cubic Rb2AgFeF6 (Fm-3m, no. 225) | HSE06 | calculated least direct gap: 3.47 eV
monoclinic ordered Hg0.5Zn0.5Se (Cm, no. 8) | r2SCAN+rVV10 | elastic constant (C44): 25.0 GPa | elastic constant (C55): 20.7 GPa | elastic constant (C66): 14.3 GPa | elastic constant (C15): 2.1 GPa | elastic constant (C25): 6.2 GPa | elastic constant (C35): -9.2 GPa
cubic AgCdCr4Se8 (F-43m, no. 216) | r2SCAN | site moments (Ag): -0.08 μB | site moments (Cr): 2.93 μB
Chevrel-phase TmMo6S8 | r2SCAN | absorption of a small sphere in water (400 to 700 nm): 8.1 μm²/μm³ | absorption of a small sphere in water (700 to 1350 nm): 1.1 μm²/μm³